Calculated properties

ThAs₂ (thorium diarsenide) (Pnma) by HSE06 + spin-orbit coupling -> undoped conductivity σ along lattice vector c divided by scattering time τ at 300 K 7.8 ×10¹⁸ per Ω m s, undoped conductivity σ along lattice vector c divided by scattering time τ at 600 K 9.6 ×10¹⁸ per Ω m s, undoped conductivity σ along lattice vector c divided by scattering time τ at 900 K 13 ×10¹⁸ per Ω m s
Sn₆SiO₈ (F4̄3m) by r2SCAN + spin-orbit coupling -> intrinsic electrical conductivity divided by the relaxation time at 900 K 0.00043 ×10¹⁸ per Ω m s
SrCu₂O₄ (I4₁/a) by r2SCAN + spin-orbit coupling (remark: The undoped crystal's own electrons and holes change the coefficient by 10 μV/K or more up to 10¹⁸ per cm³ at 600 K and up to 10¹⁹ at 900 K, and the second set's often at heavier doping and lower temperature too. Those values, of which some even have their sign reversed, hang on the gap, and on giving electrons and holes the same relaxation time. r2SCAN usually makes a gap too narrow. HSE06 gives these bands a gap of 2.30 eV; The holes are so heavy that they may hop rather than move in bands, which the calculation assumes) -> intrinsic electrical conductivity divided by the relaxation time at 600 K 0.00084 ×10¹⁸ per Ω m s, intrinsic electrical conductivity divided by the relaxation time at 900 K 0.031 ×10¹⁸ per Ω m s
Ba₃Si₂P₄ (C2/c) by r2SCAN + spin-orbit coupling (remark: The undoped crystal's own electrons and holes change the coefficient by 10 μV/K or more up to 10¹⁹ per cm³ at 900 K, and the second set's often at heavier doping and lower temperature too. Those values, of which some even have their sign reversed, hang on the gap, and on giving electrons and holes the same relaxation time. r2SCAN usually makes a gap too narrow. HSE06 gives these bands a gap of 1.24 eV) -> intrinsic electrical conductivity divided by the relaxation time at 600 K 0.0015 ×10¹⁸ per Ω m s, intrinsic electrical conductivity divided by the relaxation time at 900 K 0.047 ×10¹⁸ per Ω m s